Computed values

Q: What does r2SCAN on r2SCAN+rVV10 geometries give for intact adsorbed Et2S on hydroxylated α-cristobalite SiO2(101) (single silanols, 4.9 OH/nm²) (coverage 0.61 per nm²)?
A: The shift of the vacuum level by the adsorbate (relative to the adsorbate-free surface) is -0.09 eV.